Calculated properties

one nickel atom on free-standing monolayer 1H-MoS2 with a vacancy of one molybdenum and all its six sulfur neighbours, adsorption minimum, periodically repeated 74-atom sheet / r2SCAN+rVV10 / HOMO energy referenced to vacuum at the atom-bearing face: -5.86 eV / lowest unoccupied eigenvalue aligned to the electrostatic vacuum potential on the atom's side: -5.47 eV
single Pd atom on freestanding pristine monolayer 1H-WSe2, adsorption minimum, periodically repeated 81-atom sheet / HSE06+rVV10 on r2SCAN+rVV10 geometries / HOMO energy referenced to vacuum at the atom-bearing face: -5.47 eV / lowest unoccupied eigenvalue aligned to the electrostatic vacuum potential on the atom's side: -3.42 eV